Simulation summary

Calculations on BiZn2BF4 (space group I-4) (wavelength: 580, thickness: 600, diameter: 10, bias: 0.5, gap: HSE06, bands: semilocal) with AMSET (on r²SCAN's bands) yield a mobility of electrons in the photodiode of 56.0 cm²/(V s) and a mobility of holes in the photodiode of 0.5 cm²/(V s). With AMSET (on r²SCAN's bands), we obtain for ThSn₂O₆ (space group Pca2₁) (wavelength: 248, thickness: 2000, diameter: 80, bias: 5, gap: HSE06, bands: semilocal) a mobility of electrons in the photodiode of 92.7 cm²/(V s) and a mobility of holes in the photodiode of 2.9 cm²/(V s). With r²SCAN+rVV10, we obtain for Ag₆Mg₇Al₄Se₁₆ (space group I-43m) a theoretical least direct gap of 1.61 eV. Calculations on the (010) surface of Ga2Se5 (space group Pnnm) with DFT (r2SCAN) yield a surface energy of 0.03 J/m². With Boltzmann equation in the hybrid HSE06, with Zn's mass set to 24.3, we obtain for K₂ZnV₂O₇ (space group P-42₁m) (temperature: 300, mass of: Zn, mass: 24.3) a share of the lattice thermal conductivity that is tunnelling between modes at 300 K by the Boltzmann equation in HSE06, with one element's mass changed of 37.77 %, a share of the heat-carrying phonons' scattering that is by four-phonon collisions at 300 K by the Boltzmann equation in HSE06, with one element's mass changed of 25.1 %, a free path beyond which half of the heat is carried at 300 K by the Boltzmann equation in HSE06, with one element's mass changed of 3.0 nm, a lattice thermal conductivity along a at 300 K by the Boltzmann equation in HSE06, with one element's mass changed of 1.45 W/(m K), a lattice thermal conductivity along b at 300 K by the Boltzmann equation in HSE06, with one element's mass changed of 1.45 W/(m K) and a lattice thermal conductivity along c at 300 K by the Boltzmann equation in HSE06, with one element's mass changed of 0.61 W/(m K). Calculations on boron arsenide (space group P4₂/mnm) (carriers: holes) with a thermal average over PBEsol's bands (fitted to HSE06's, with spin-orbit coupling) yield a holes' conductivity mass on HSE06's bands of 0.385 mₑ. Calculations on Ta4CN3 (space group Pm-3m) with DFT (r2SCAN) yield a ratio of the second-greatest to the greatest of the three principal plasma energies of 1, a share of sunlight that a flat surface absorbs of 11 %, a transmittance of daylight through a film 10 nm thick of 31 %, a plasmonic quality −ε1/ε2 at 633 nm of 2.77, a reflectance at 633 nm of 88 % and a contrast of the reflectance between polarisations at 633 nm of 0 points. With DFT (r2SCAN), we obtain for the (11-21) surface of BeZrN2 (space group P3m1) a surface energy of 1.53 J/m². With r²SCAN+rVV10, we obtain for K₂SrHgSb₂ (space group Pmc2₁) a formation energy of -0.73 eV per atom. With the Bethe-Salpeter equation (on r²SCAN's bands), we obtain for B₄O₅N₃H₇ (space group P2₁) a binding energy of the lowest singlet exciton by the Bethe-Salpeter equation of 1.672 eV, a height of the lowest singlet exciton above the lowest triplet of 368.1 meV, a best-polarised oscillator strength of the first bright exciton of 22.7 per nm³, a total oscillator strength of the first bright exciton of 7.58 per nm³, a separation of the lowest singlet from the first that isn't dark of 0.000 meV and a height of the first bright exciton above the lowest singlet of 0.000 meV. With hybrid DFT (HSE06), we obtain for Ba₃LaLu₂ScO₉ (space group R3) a free path beyond which half of the heat is carried at 300 K by the Boltzmann equation in HSE06 of 35.2 nm, a mean lattice thermal conductivity with one isotope of each element at 300 K by the Boltzmann equation in HSE06 of 1.85 W/(m K) and a share of the heat-carrying phonons' scattering that is by four-phonon collisions at 300 K by the Boltzmann equation in HSE06 of 17.0 %. Calculations on SrPt₂As₂ (space group P2₁/c) with hybrid DFT (HSE06) yield a volume of 21.9 Å³ per atom. With Boltzmann transport at a constant relaxation time (r²SCAN's bands fitted to HSE06's, with spin-orbit coupling), we obtain for HfMoTe₂SeS (space group P-3m1) (temperature: 300, bands: hse06, doping: 20) a Seebeck coefficient with 10²⁰ holes per cm³ at 300 K from the bands alone of 153 μV/K, a conductivity mass with 10²⁰ holes per cm³ at 300 K of 1.55 mₑ, a complexity factor with 10²⁰ holes per cm³ at 300 K of 0.9, a peak power factor with holes at 300 K for 10 fs of 5.0 μW/(cm K²), a peak power factor with holes at 300 K for 10 fs along the best axis of 7.6 μW/(cm K²) and a ratio of the best axis's peak power factor with holes at 300 K to the worst axis's at that doping of 1000. Calculations on AgGaSnSiP₄ (space group P-42c) with DFT (r2SCAN) yield a volume of 21.4 Å³ per atom. With r²SCAN+rVV10, we obtain for ordered Ba₁.₅Sr₁.₅Ag₂Te₇ (space group P6₃/m) a density of 5.97 g/cm³, an energy above competing phases of 28 meV/atom and a cohesive energy of 3.56 eV/atom. With r²SCAN+rVV10, we obtain for Nb₂SiTe₄ (space group C2/c) (non-spin-polarized) a volume of 26.1 Å³ per atom. Calculations on BaS₈ (space group P2/c) with DFT (r2SCAN) yield a formation energy of -0.53 eV per atom. Calculations on Ti3NiPd2O (space group Fd-3m) with DFT (r2SCAN) yield a theoretical band gap of 0.00 eV. Calculations on the (110) surface of GaAl3As4 (space group I-42m) with DFT (r2SCAN) yield a surface energy of 0.82 J/m². With r²SCAN with the gap of HSE06, with independent particles, we obtain for CaGa₂N₂ (space group R-3m) a film's extinction coefficient k at 193 nm of 1.68 and a film's refractive index n at 193 nm of 2.66. Calculations on cristobalite-type boron arsenate (temperature: 300) with hybrid DFT (HSE06) yield a lattice thermal conductivity in its best direction at 300 K by the Boltzmann equation in HSE06 of 45.87 W/(m K), a mean lattice thermal conductivity with one isotope of each element at 300 K by the Boltzmann equation in HSE06 of 42.58 W/(m K), a share of the heat-carrying phonons' scattering that is by four-phonon collisions at 300 K by the Boltzmann equation in HSE06 of 12.8 %, a free path beyond which half of the heat is carried at 300 K by the Boltzmann equation in HSE06 of 81.1 nm, a lattice thermal conductivity along a at 300 K by the Boltzmann equation in HSE06 of 45.87 W/(m K) and a lattice thermal conductivity along b at 300 K by the Boltzmann equation in HSE06 of 45.87 W/(m K). With DFT (r2SCAN), we obtain for W₃NiZn₂C (space group Fd-3m) a net magnetic moment of 0.00 μB per atom. Calculations on RaIn4Se7 (space group Pc) with DFT (r2SCAN) yield a density of 5.45 g/cm³, an energy above competing phases of 32 meV/atom and a cohesive energy of 3.38 eV/atom. Calculations on ZnNi₄O₅ (space group R-3m) with r²SCAN+U yield a density of 6.30 g/cm³ and an energy above competing phases of 129 meV/atom.